thallium(I) dihydrogen phosphate (P2_1/c) by r²SCAN => VB1–VB2 splitting 0.00 eV
Bi2NiRhO6 (P21/c) by r2SCAN+U => bismuth 6s density of states at the Fermi energy per eV per bismuth atom 0.072, bismuth 6p density of states at the Fermi energy per eV per bismuth atom 0.039, nickel 3d density of states at the Fermi energy per eV per nickel atom 0.049, rhodium 4d density of states at the Fermi energy per eV per rhodium atom 0.92, oxygen 2p density of states at the Fermi energy per eV per oxygen atom 0.20